First-principles data

Crystal  Space group  Case  Functional  Remark  Work function [eV]
Mg2Y3Sc  -  (101)-oriented slab, film thickness ca. 14 Å, Miller indices {301} in the underlying tetragonal lattice, Ca substitution at the outermost Mg positions  PBEsol  -  3.04
orthorhombic UMoC2(010) surface  Pnma, #62  7.9 Å slab  r2SCAN+D3(BJ)-ATM  -  3.34
cubic VMn2Ga(110) surface  Fm-3m, #225  4.1 Å slab  r2SCAN  doubtful  4.33
Ba2RhPdGa  P4/nmm  (100) surface, 8.9 Å film  vdW-DF2  -  2.20
orthorhombic Co6Al5Ge(010) surface  Cmmm, #65  12.0 Å slab  PBEsol  -  4.89
monoclinic YPdGe2(110) surface  P21/m, #11  8.6 Å slab  r2SCAN+D3(BJ)-ATM  -  4.04
cubic Cs2TcBr6(110) surface  Fm-3m, #225  11.1 Å slab  PBEsol  -  5.33
tetragonal Mg4HfAg5(110) surface  P4/mmm, #123  9.0 Å slab  BEEF-vdW  -  4.12
tetragonal ZrPdAg(110) surface  I4mm, #107  12.3 Å slab  rev-vdW-DF2  -  4.49
SmNi4Sn2  I4/mcm  (100) surface, 7.6 Å film  PBEsol  -  4.52
LaCuZnGa2  I-4m2  (100) surface, 4.3 Å film  PBEsol  -  4.02
orthorhombic TiW2NbO8(010) surface  Cmm2, #35  6.9 Å slab  PBEsol  -  4.94
In5P2Sb3  -  (010) film, about 9 Å thick (on the ordered crystal's own axes)  HSE06  -  4.55
Sc4TiAs5  -  (100)-oriented slab, t_film ≈ 8 Å, surface ∥ parent {310}_cubic, outermost Sc → Hf  r2SCAN  -  4.00
tetragonal Zr5Cu2Al(100) surface  I4/mmm, #139  10.7 Å slab  BEEF-vdW  -  3.85
trigonal SrCaAu2Zn2(11-20) surface  P-3m1, #164  4.5 Å slab  HSE06  -  3.04
orthorhombic NbMoS4  Pmmn, #59  two-dimensional crystal, 2-layer slab  MS-PBEl  -  6.06
orthorhombic Sr3Mg2Au3Sn(010) surface  Amm2, #38  13.5 Å slab  r2SCAN+D3(BJ)+SOC  -  2.78
WRh2Cu  -  (100)-oriented slab, film thickness ca. 8 Å, Miller indices {110} in the underlying tetragonal lattice, Ag substitution at the outermost Cu positions  BEEF-vdW  -  5.03
tetragonal V8Ru(110) surface  I4/mmm, #139  12.6 Å slab  r2SCAN+SOC  -  4.87
hexagonal TaW2MoN4(11-20) surface  P-6m2, #187  5.7 Å slab  r2SCAN+SOC  -  4.03
rhombohedral Ag7In6(10-11) surface  R-3m, #166  9.6 Å slab  PBEsol  -  4.28
tetragonal Ti8In(001) surface  I4/mmm, #139  7.8 Å slab  r2SCAN  -  3.89
orthorhombic MgTi4N5(001) surface  Immm, #71  14.9 Å slab  PBEsol  -  3.33
Ag8As  I4/mmm  (100) surface, 17.3 Å film  HSE06  -  4.03
trigonal HfTiN(11-20) surface  P3m1, #156  15.5 Å slab  r2SCAN  -  3.14
tetragonal YZnSn2(100) surface  P4/nmm, #129  4.3 Å slab  r2SCAN  -  4.19
tetragonal Hf2Ge(100) surface  I4/mcm, #140  6.5 Å slab  r2SCAN  -  3.00
monoclinic LaNb2O6(110) surface  C2/m, #12  11.0 Å slab  r2SCAN  -  3.20
tetragonal Ru4FeIr4(100) surface  I4/mmm, #139  8.0 Å slab  r2SCAN  -  4.60
trigonal Hf4Sb2AsP(11-20) surface  P-3m1, #164  9.5 Å slab  PBEsol  -  4.08
tetragonal Zr2Ta2Rh(101) surface  I4/mmm, #139  6.5 Å slab  r2SCAN+D3(BJ)  -  3.02